First-principles data

1. surface reaction Co(CO)3(NO)_ads → Co(CO)3_ads + NO_ads over Co(0001): r2SCAN+rVV10//rev-vdW-DF2 (remark: this method puts whole depositions too far uphill; a ligand is bound by another atom than usual) reaction energy relative to isolated adsorbed species, without coadsorbate interactions -0.31 eV
2. AlH(CH3)2I* fragmentation step giving AlH(CH3)I* + CH3* on a θ-CuAl2(001) slab terminated by Al: RPBE//rev-vdW-DF2 (remark: this method puts whole depositions too far uphill) reaction energy relative to isolated adsorbed species, without coadsorbate interactions -0.17 eV